DFT results

- amorphous SiO2 surface with a coverage of 4.1 OH/nm², etch step (*O)3SiF + H2S(g) → (*O)2SiF(SH) + *OH (H2S breaking the Si-O back bond), 1.45 nm² slab cell, reaction at the Si with starting bonds of 1.58 Å to F and 1.60, 1.61 and 1.63 Å to O, of which the 1.63 Å one is cleaved: r2SCAN+rVV10 (remark: one patch of a glass that a learned potential made; one site of one small amorphous model; the reference surface relaxed to a lower form; the surface is metastable, as it has a lower form) E_HOMO (slab, before reaction, vs. vacuum) -8.31 eV, vacuum-referenced lowest unoccupied eigenvalue of the slab prior to the step -2.09 eV, transition-state shift in the cell's outward dipole moment, referenced to the surface before the step 0.11 e Å
- silicon (111) surface, fully hydrogen-terminated with one H per top Si atom, after adsorbing 0.9 HF per nm², surface unit cell of 1.15 nm²: r2SCAN+rVV10 (remark: a rebuilt layer, which a real surface needn't reach; this method missed its lab check on level shifts) valence band maximum of the slab relative to vacuum -5.32 eV, lowest empty electronic level of the slab, measured from vacuum -3.98 eV
- non-crystalline Si3N4 with surface concentrations [NH2] = 4.3 nm⁻² and [NH] = 4.3 nm⁻², etch step (*N)2SiF2 + HF(g) → (*N)SiF3 + *NH (HF breaking the Si-N back bond; once the site has reacted with 1 HF; the site also has a dative bond to *NH), at the Si that starts bonded to F at 1.64, F at 1.68, N at 1.86, N at 1.96 and N at 1.97 Å, whose 1.86 Å bond breaks, 1.16 nm² cell: r2SCAN+rVV10 (remark: its edge-sharing tetrahedra may be unusually reactive; one patch of a glass that a learned potential made; one site of one small amorphous model; the surface is metastable, as it has a lower form) top of the slab's occupied states relative to vacuum at the end of the step, with any evolved gas removed -5.20 eV, slab LUMO energy vs. vacuum after reaction, with any gas-phase product removed -1.02 eV, Δμ_⊥ per cell (outward positive, post-step minus pre-step surface, any gas product gone) 0.09 e Å
- hydroxylated wurtzite ZnO(0001), with 5.6 bridging OH per nm², after replacing 5.5 OH per nm² by Cl, 1.08 nm² cell: r2SCAN+rVV10 (remark: the polar slab has an unscreened field) valence band maximum of the slab relative to vacuum -7.37 eV, lowest empty electronic level of the slab, measured from vacuum -5.63 eV